Computed values

Calculations on the initial uptake of GeH4 with no inhibitor on Si(100)-(2×1):Cl with one Cl per dimer atom versus amorphous SiO₂ with 4.1 OH nm⁻² (precursor pressure of 10 Pa) with transition-state theory on ωB97M-V//r2SCAN+rVV10 (no better than guessing on published processes) (remark: r2SCAN+rVV10 missed its lab check on sticking probabilities; first steps on ideal surfaces, not a film's selectivity; one patch of a glass that a learned potential made; the limits are for a further step that takes 1 s or no time; the reference surface relaxed to a lower form; the slab has a lower form; this approach missed its lab check on selectivity; uptake on Cl-terminated Si is rough) yield a decadic logarithm of the rate of uptake on Cl-terminated Si normalised to that on SiO₂ (lower bound, 400 °C) of -4.8, a decadic logarithm of the rate of uptake on Cl-terminated Si normalised to that on SiO₂ (lower bound, 500 °C) of -5.3, a decadic logarithm of the rate of uptake on Cl-terminated Si normalised to that on SiO₂ (lower bound, 600 °C) of -6.2, a high end of the range of log10(rate of uptake on Si with Cl termination / rate on SiO₂) at 400 °C of -0.3, a high end of the range of log10(rate of uptake on Si with Cl termination / rate on SiO₂) at 500 °C of -0.1 and a high end of the range of log10(rate of uptake on Si with Cl termination / rate on SiO₂) at 600 °C of -0.1.